Simulation summary

KLi2SbS4 (I-42m) by HSE => E$_{form}$ -0.97 eV atom⁻¹
CsF$_{6}$FrPb$_{2}$ (Fm$\bar{3}$m) by PBEsol+SOC (remark: doubtful: it includes the strain energy of another functional's geometry) => E$_{form}$ -2.48 eV atom⁻¹
C$_{2}$InPdTi$_{4}$ (P$\bar{6}$m2) by MS-B86bl => E$_{form}$ -0.72 eV atom⁻¹
B$_{2}$LuRu$_{3}$ (P6/mmm) by GGA-PBEsol => E$_{form}$ -0.47 eV atom⁻¹
Ge$_{3}$S$_{4}$Te$_{2}$ (P$\bar{3}$m1) by r²SCAN+rVV10 => E$_{form}$ -0.15 eV atom⁻¹
LiNiPbSc (F$\bar{4}$3m) by MACE-MPA-0+D3(BJ) (machine-learned potential) => E$_{form}$ -0.48 eV atom⁻¹
Ge4TeSeS4 (P1) by r²SCAN => E$_{form}$ -0.20 eV atom⁻¹
AsKSn (R3m) by MACE-MPA-0 (machine-learned potential) => E$_{form}$ -0.40 eV atom⁻¹
BaGa$_{2}$LaPd$_{2}$ (P$\bar{3}$m1) by GGA-PBEsol => E$_{form}$ -0.69 eV atom⁻¹
BeCu2SiS4 (I-42m) by PET-OMAD-S (machine-learned potential) => E$_{form}$ -0.64 eV atom⁻¹
AgInIrMg (F$\bar{4}$3m) by SCAN => E$_{form}$ -0.25 eV atom⁻¹
CGe$_{2}$Si (Pmm2) by r²SCAN => E$_{form}$ 0.42 eV atom⁻¹
SrO2 (P42/mnm) by HSE => E$_{form}$ -1.85 eV atom⁻¹; vs experimental value: SrO2 (tetragonal, I4/mmm): formation enthalpy = -633.5 kJ/mol (298 K)
ordered Mg$_{0.2}$Zn$_{0.8}$Se (I$\bar{4}$m2) by LDA => E$_{form}$ -0.77 eV atom⁻¹
CuGaO$_{6}$Sn$_{2}$ (R3) by vdW-DF-cx (remark: doubtful: it includes the strain energy of another functional's geometry) => E$_{form}$ -1.49 eV atom⁻¹
In2AlGaPAs3 (Cm) by SCAN+rVV10 => E$_{form}$ -0.38 eV atom⁻¹